Compound & System & Theory & Remark & Result \\
\hline
the gas-phase reaction RuI3 → RuI2 + I & - & a collision-limit estimate on ωB97M(2)//PBE0-D3(BJ) with Lindemann falloff & not checked against measurements; spin-orbit coupling is treated only roughly & log10 of an upper bound on the rate constant in s⁻¹ (300 °C, in 100 Pa of N2) -3.3 \\
Ga$_2$O$_3$ with an amorphous structure & Ga atom (bonded to 4 O; 1.57 Å from the defect) at an O vacancy holding one H (charge -1; as H on metal; the missing O was bonded to 3 Ga; nearest metals Ga at 1.3 Å, Ga at 1.6 Å, Ga at 2.6 Å, Ga at 3.5 Å and Ga at 3.5 Å) & DFT (r2SCAN) & such values missed their lab check; a learned potential made the glass; metals trap two of the electrons, and in HSE06 such forms are almost never as stable as charge +1 & quadrupole coupling C_Q of ⁷¹Ga 22.3 MHz; field-gradient asymmetry η 0.37 \\